Simulation summary

Hf/1T-PtS2 monolayer with one upper-face S monovacancy (one Hf atom, no substrate); rev-vdW-DF2 on r2SCAN+rVV10 geometries (remark: not checked against measurements; assumes that the spin changes freely; a lower state that displaces an atom of the sheet isn't counted; a site away from the opening is lower); E_b for penetration through the sheet, from the most stable site: 3.43 eV
isolated Ta atom on a suspended pristine 1H-WSe2 monolayer; HSE06+rVV10 on r2SCAN+rVV10 geometries (remark: not checked against measurements; the highest hop lies on one face, not in the crossing; assumes that the spin changes freely; a lower state that displaces an atom of the sheet isn't counted); E_b for penetration through the sheet, from the most stable site: 1.11 eV
one Rh atom on defect-free freestanding single-layer 1T-PtS2; RPBE on r2SCAN+rVV10 geometries (remark: not checked against measurements; may not be converged); E_b for penetration through the sheet, from the most stable site: 2.47 eV
one Ca atom on free-standing monolayer 1H-WS2 with one W vacancy; rev-vdW-DF2 on r2SCAN+rVV10 geometries (remark: not checked against measurements; leaving the opening costs more); E_b for penetration through the sheet, from the most stable site: 1.82 eV
one Mn atom on free-standing graphene with a divacancy whose 4 rim atoms each carry one H; r2SCAN+rVV10 (remark: not checked against measurements; assumes that the spin changes freely); E_b for penetration through the sheet, from the most stable site: 0.79 eV
isolated Rh atom on a suspended pristine 1H-MoTe2 monolayer; rev-vdW-DF2 on r2SCAN+rVV10 geometries (remark: not checked against measurements); E_b for penetration through the sheet, from the most stable site: 1.75 eV
single Rh atom on free-standing graphene with a divacancy whose rim is decorated with one H on each of its 4 atoms; RPBE on r2SCAN+rVV10 geometries (remark: not checked against measurements; leaving the opening costs more); E_b for penetration through the sheet, from the most stable site: 0.86 eV
single Pd adatom on a free-standing pristine GaS monolayer; r2SCAN+rVV10 (remark: not checked against measurements); E_b for penetration through the sheet, from the most stable site: 1.52 eV
Ga/GaSe monolayer with one upper-face Se monovacancy (one Ga atom, no substrate); HSE06+rVV10 on r2SCAN+rVV10 geometries (remark: not checked against measurements; may not be converged); E_b for penetration through the sheet, from the most stable site: 2.93 eV
single Co adatom on a free-standing pristine GaSe monolayer; RPBE on r2SCAN+rVV10 geometries (remark: not checked against measurements); E_b for penetration through the sheet, from the most stable site: 1.42 eV
isolated Re atom on a suspended pristine 1H-MoSe2 monolayer; r2SCAN+rVV10 (remark: not checked against measurements); E_b for penetration through the sheet, from the most stable site: 1.24 eV
one Ni atom on free-standing graphene with a divacancy whose 4 rim atoms each carry one H; RPBE on r2SCAN+rVV10 geometries (remark: not checked against measurements; leaving the opening costs more); E_b for penetration through the sheet, from the most stable site: 0.63 eV
isolated Ru atom on a suspended pristine 1H-MoTe2 monolayer; r2SCAN+rVV10 (remark: not checked against measurements); E_b for penetration through the sheet, from the most stable site: 2.34 eV
individual Ti atom on a free-standing 1H-MoSe2 monolayer in which O occupies one Se site of the upper Se plane; RPBE on r2SCAN+rVV10 geometries (remark: not checked against measurements; assumes that the spin changes freely); E_b for penetration through the sheet, from the most stable site: 1.61 eV
Zr/1T-SnS2 monolayer with one upper-face S monovacancy (one Zr atom, no substrate); rev-vdW-DF2 on r2SCAN+rVV10 geometries (remark: not checked against measurements; may not be converged; the highest hop lies on one face, not in the crossing; a lower state that displaces an atom of the sheet isn't counted); E_b for penetration through the sheet, from the most stable site: 2.91 eV
one Co atom on free-standing graphene with a divacancy; HSE06+rVV10 on r2SCAN+rVV10 geometries (remark: not checked against measurements; leaving the opening costs more); E_b for penetration through the sheet, from the most stable site: 0.21 eV
single zirconium atom on free-standing graphene with a divacancy whose 4 rim atoms alternate N, O, N, ...; HSE06+rVV10 on r2SCAN+rVV10 geometries (remark: not checked against measurements; assumes that the spin changes freely; leaving the opening costs more); E_b for penetration through the sheet, from the most stable site: 3.06 eV
one Zn atom on defect-free freestanding single-layer 1T-PtSe2; HSE06+rVV10 on r2SCAN+rVV10 geometries (remark: not checked against measurements); E_b for penetration through the sheet, from the most stable site: 2.03 eV
isolated Hf atom on a suspended pristine 1H-WSe2 monolayer; r2SCAN+rVV10 (remark: not checked against measurements; the highest hop lies on one face, not in the crossing; assumes that the spin changes freely; a lower state that displaces an atom of the sheet isn't counted); E_b for penetration through the sheet, from the most stable site: 1.46 eV
single Ir adatom on a free-standing pristine GaS monolayer; RPBE on r2SCAN+rVV10 geometries (remark: not checked against measurements); E_b for penetration through the sheet, from the most stable site: 2.79 eV
Co adatom on freestanding pristine 1H-WSe2 monolayer, biaxially stretched by 4%; rev-vdW-DF2 on r2SCAN+rVV10 geometries (remark: not checked against measurements); E_b for penetration through the sheet, from the most stable site: 1.06 eV
single Sb atom on free-standing monolayer 1H-WSe2 with a single W vacancy; HSE06+rVV10 on r2SCAN+rVV10 geometries (remark: not checked against measurements; assumes that the spin changes freely; leaving the opening costs more); E_b for penetration through the sheet, from the most stable site: 2.79 eV
one Sc atom on defect-free freestanding single-layer 1T-PtSe2; RPBE on r2SCAN+rVV10 geometries (remark: not checked against measurements; may not be converged); E_b for penetration through the sheet, from the most stable site: 1.79 eV
isolated Al atom on free-standing monolayer 1H-MoS2 containing a tilt grain boundary of misorientation angle 21.8° made of 5- and 7-membered rings with S-S homoelemental bonds; HSE06+rVV10 on r2SCAN+rVV10 geometries (remark: not checked against measurements; the highest hop lies on one face, not in the crossing; leaving the opening costs more); E_b for penetration through the sheet, from the most stable site: 1.78 eV
one Ti atom on defect-free freestanding single-layer 1T-PtSe2; rev-vdW-DF2 on r2SCAN+rVV10 geometries (remark: not checked against measurements; may not be converged); E_b for penetration through the sheet, from the most stable site: 1.61 eV
isolated Nb atom on a suspended pristine 1H-WSe2 monolayer; HSE06+rVV10 on r2SCAN+rVV10 geometries (remark: not checked against measurements; assumes that the spin changes freely; a lower state that displaces an atom of the sheet isn't counted); E_b for penetration through the sheet, from the most stable site: 1.74 eV
Ir/InSe monolayer with one upper-face Se monovacancy (one Ir atom, no substrate); rev-vdW-DF2 on r2SCAN+rVV10 geometries (remark: not checked against measurements); E_b for penetration through the sheet, from the most stable site: 3.06 eV
single Li atom on free-standing monolayer 1H-WS2 with a single W vacancy; RPBE on r2SCAN+rVV10 geometries (remark: not checked against measurements; leaving the opening costs more); E_b for penetration through the sheet, from the most stable site: 0.75 eV
Cr/1T-SnS2 monolayer with one upper-face S monovacancy (one Cr atom, no substrate); rev-vdW-DF2 on r2SCAN+rVV10 geometries (remark: not checked against measurements; a lower state that displaces an atom of the sheet isn't counted); E_b for penetration through the sheet, from the most stable site: 1.92 eV
one Re atom on free-standing pristine monolayer 1H-MoS2; r2SCAN+rVV10 (remark: not checked against measurements; the top is a crossing of two electronic states; assumes that the spin changes freely; a lower state that displaces an atom of the sheet isn't counted); E_b for penetration through the sheet, from the most stable site: 2.50 eV
Hf/InSe monolayer with one upper-face Se monovacancy (one Hf atom, no substrate); rev-vdW-DF2 on r2SCAN+rVV10 geometries (remark: not checked against measurements; may not be converged; the atom pulls one of the sheet's from its place; the highest hop lies on one face, not in the crossing; a lower state that displaces an atom of the sheet isn't counted); E_b for penetration through the sheet, from the most stable site: 1.34 eV
single Fe adatom on a free-standing pristine GaS monolayer; r2SCAN+rVV10 (remark: not checked against measurements); E_b for penetration through the sheet, from the most stable site: 2.05 eV